Simulation summary

According to r²SCAN+rVV10, Zn3TeSe2 [Cc] has a bulk modulus of 62 GPa.

According to G0W0 with spin-orbit coupling, Ag2SiF6 [P-3m1] has a theoretical energy band gap of 6.02 eV.

At the r²SCAN+rVV10 level, NbTe2 [R3m] shows a volumetric mass density of 6.98 g/cc, an energy relative to the most stable decomposition products of -50 meV atom⁻¹, a crystal binding energy relative to isolated atoms of 4.47 eV atom⁻¹ and a density of states at the Fermi level of 0.41 per eV per atom. Experimentally, NbTe2 (hexagonal) has a density of 7.62 g/cm³.

At the HSE level, GeSeCl2 [Pnna] shows a theoretical minimum direct energy gap of 3.47 eV and a theoretical band gap in the presence of spin-orbit coupling of 3.41 eV.

At the r²SCAN level, ZnNi2O3(O2) [C2/m] shows an elongation of the Wulff polyhedron of 1.06, a Wulff shape flatness of 1.551, a Wulff area fraction of the main facet family of 43 %, a ⟨γ⟩_Wulff of 0.66 J/m², an energy of formation of a 5 nm nanocrystal of -0.917 eV atom⁻¹ and a particle sphericity from the Wulff construction of 0.82.

According to r²SCAN+U, PbV4O9 [P4/n] (face: (1 1 1)) has an oxygen evolution overpotential η of 1.56 V, a reaction free energy of the OH* → O* step of 0.79 eV and a Gibbs free energy of OH adsorption of -0.79 eV.

According to the study of adsorption in HSE06 (starting from r²SCAN's structures), the (11-20) Zn2InGaO5 surface [P6_3/mmc] has a hybrid-DFT (HSE06) adsorption energy for *H of -0.418 eV.

At the r²SCAN+rVV10 level, the (10-2) PbS3 surface [P2_1/m] shows an E_surf of 0.25 J/m².

At the r²SCAN level, the (101) La3ZnO surface [Imma] shows a r2SCAN molecular adsorption energy of N2 of -2.55 eV.

At the r²SCAN level, NaCl-type yttrium monoarsenide shows a volumetric mass density of 5.51 g/cc, an energy relative to the most stable decomposition products of -293 meV atom⁻¹, a crystal binding energy relative to isolated atoms of 5.32 eV atom⁻¹ and a density of states at the Fermi level of 0.08 per eV per atom. When it is measured, the density is 5.59 g/cm³ (298 K) and the cohesive energy is 1043 kJ/mol (heats of formation).

At the r²SCAN level, the (101) surface of YMnSi [Pnma] shows a H adsorption energy (r2SCAN) of -1.09 eV, a N adsorption energy (r2SCAN) of -2.06 eV and a r2SCAN-calculated ΔΔE_ads(H − N) of 0.96 eV.

According to r²SCAN, SbO(AsO4) [P2_12_12_1] has a bulk modulus of 67 GPa.